Simulation summary

At the the study of a defect (r²SCAN, against HSE06's band edges) level, the Beᵢ defect in o-trizirconium tetranitride shows a defect formation energy (DFE) with EF at the center of the band gap, under defect-favoring growth conditions of 0.70 eV and an interstitial E_f at EF = Eg/2 (elemental chemical potential) of -0.81 eV. According to r2SCAN meta-GGA, CaCu₂Si (space group #194) has a crystallographic density Dx of 4.57 g/cc, an energy above the lowest-energy combination of other phases of -2 meV/atom, a cohesion energy of 3.98 eV per atom and a total DOS at the Fermi energy of 0.30 per eV per atom. According to r2SCAN meta-GGA, Ba2Pd7 (space group R-3m) has an incompressibility of 98 GPa. According to r2SCAN meta-GGA, N₅Sc₄Ta (space group #87) has a formation energy per atom of -2.04 eV per atom. According to r2SCAN meta-GGA, the (010) surface of B₂NiW₂ (space group #71) (ISPIN = 1) has a workfunction of 5.13 eV. At the r2SCAN meta-GGA level, Rb2ZnGeTe4 (space group I-42m) shows a shear modulus of elasticity of 11 GPa and a Young's modulus (Y) of 28 GPa. At the r²SCAN+rVV10 level, Al₂Se₄Te (space group #87) shows a crystal elongation from the Wulff construction of 1.42, an equilibrium crystal shape (ECS) flatness of 1, a Wulff area ratio A_{hkl}/A_total for the dominant form of 35 %, an average surface energy of the equilibrium crystal shape of 0.41 J m⁻², an energy of formation of a 5 nm nanocrystal of -0.633 eV per atom and an ECS sphericity of 0.93. According to HSE06 hybrid DFT, AgCuZnSiTe4 (space group I-4) has a calculated direct gap Eg^dir of 1.65 eV and a calculated band gap with SOC of 1.44 eV. According to r2SCAN meta-GGA, AgCrO₈S₂ (space group #12) has a crystallographic density Dx of 3.91 g/cc, an energy above the lowest-energy combination of other phases of -2 meV/atom and a cohesion energy of 4.43 eV per atom. At the r2SCAN meta-GGA level, the (010) surface of aluminum orthotantalate (space group #65) shows a surface energy γ of 0.60 J m⁻². According to r2SCAN meta-GGA, La₁₆SbSi₁₁ (space group #81) has a magnetic moment of 0.00 μB per atom. According to r²SCAN+U, CsFeMo₂O₈ (space group #164) has a crystallographic density Dx of 3.71 g/cc and an energy above the lowest-energy combination of other phases of -11 meV/atom. According to r2SCAN meta-GGA, a neutral Cu vacancy in Pd4Cu5Si (space group P-1) (Cu-rich) has an E_form of 0.86 eV. At the r2SCAN meta-GGA level, PdSiTh (space group #109) shows a volume per atom of 21.4 Å³ per atom. According to r2SCAN meta-GGA, calcium pyrotantalate (space group #14) has a calculated band-gap energy of 4.86 eV. At the r2SCAN meta-GGA level, the (100) surface of Lu2W3O12 (space group Pbcn) shows an IP of 8.28 eV.